{"formula": "HgAlGaSe2", "sg": "C2/m", "xc": "DFT-HSE06", "remark": "doubtful: it includes the strain energy of another functional's geometry", "energy relative to the composition-weighted average of HgGa2Se2 and HgAl2Se2 in their C2/m forms [meV/atom]": -13.23}
{"formula": "Pb3Sn2Se4Te", "sg": "R3m", "xc": "DFT-r2SCAN", "average electron effective mass [m₀]": 0.17}
{"formula": "perovskite NaOsO3", "case": "(100) surface plane, d_slab = 8.0 Å", "xc": "DFT-r2SCAN", "E_surf [J/m²]": 1.4}
{"formula": "Cd4HgS4Se", "sg": "Cm", "xc": "r2SCAN+rVV10", "volume per atom [Å³ per atom]": 26}
{"formula": "CrCuAl", "sg": "P4/nmm", "case": "(101) surface plane, d_slab = 8.3 Å", "xc": "WC", "remark": "doubtful: it includes the strain energy of another functional's geometry", "E_surf [J/m²]": 2.4}
{"formula": "LiAgPbMnCl6", "sg": "R3", "xc": "BEEF-vdW", "heat of formation [eV atom⁻¹]": -1.3}
{"formula": "Hf2Ta4Si3Ge", "sg": "Amm2", "xc": "AM05", "remark": "doubtful: it includes the strain energy of another functional's geometry", "heat of formation [eV atom⁻¹]": -0.7}
{"formula": "SnGeSi10", "sg": "Pmm2", "case": "P atom occupying a Si lattice site (site 8 of 10), 1/20 substitution", "xc": "DFT-HSE06", "remark": "doubtful", "net spin magnetization integrated over the cell [μB]": 0.250, "highest spin magnetic moment among all atomic sites [μB]": 0.005}